First-principles data

When a Si atom (in Cl2Si; bonded to 2 Cl, and to Cl and Si of the surface) of reacted SiCl2 (turned into Cl3Si (with Cl from the slab, on Si)) on silicon (100) surface in the 2×1 reconstruction with one chlorine atom bonded to each dimer atom (0.85 nm⁻² coverage) is calculated with r2SCAN ΔSCF on r2SCAN+rVV10 geometries (remark: its lab check passed, but had no case like this; other products may be lower), the Si 2p3/2 core-level binding energy (CLBE, from the surface's pre-adsorption vacuum level, aligned to one measured peak) is 107.69 eV, the Si 2p3/2 binding energy shift relative to the substrate peak is 2.77 eV, the Si 2p3/2 XPS shift due to initial-state effects, measured from the substrate's own peak is 1.85 eV and the final-state contribution to the Si 2p3/2 core-level shift relative to the substrate peak is 0.92 eV.